Calculated properties

Task: estimate the PBEsol result for SnGeS₃Se [#1] (+1.5% biaxial strain in the (001) plane).
Answer: calculated band gap 1.75 eV

Q: What does PBEsol give for ZrSi2 [Cmcm] (-1% biaxial strain in the (001) plane)?
A: The calculated band gap is 0.00 eV.
In experiments on unstrained ZrSi2 (Cmcm), the band gap is 0 eV (metallic, no gap).

Task: estimate the PBEsol result for YTl₂GaSe₄ [#10].
Answer: calculated band gap 0.00 eV

Q: What does HSEsol give for Sr₂ZrTiO₆ [#38] (started as Amm2)?
A: The calculated band gap is 4.32 eV.

Q: What does HSE06@PBE give for pyrochlore indium digermanate?
A: The calculated band gap is 3.08 eV.
Experiment gives In2Ge2O7 (C2/m) a band gap of 4.43 eV.

Task: estimate the PBE0@PBE result for Cd₅HgTe₆ [#156].
Answer: calculated band gap 1.51 eV

Task: estimate the PW91 result for an atomically thin sheet of Ca₂FeO₃Cl.
Answer: calculated band gap 0.00 eV

Task: estimate the LDA result for Zn2AsI [R3m] (at 2 GPa).
Answer: calculated band gap 0.44 eV

Task: estimate the HSE06@PBE result for ordered Sn₀.₅Si₀.₅O₂ [#3] (-1% biaxial strain in the (001) plane).
Answer: calculated band gap 4.41 eV

Q: What does SCAN give for ordered Ge₀.₂₅Si₀.₇₅ [#156]?
A: The calculated band gap is 0.65 eV.

Q: What does PBE give for Ba₃Ti₂SnO₉ [#65]?
A: The calculated band gap is 2.24 eV.

Task: estimate the PBE0@PBE result for YTaO₄ (yttrium orthotantalate) [#60].
Answer: calculated band gap 5.90 eV
As measured, YTaO4 (phase not stated) has an optical gap of 5.1 eV (absorbance spectrum).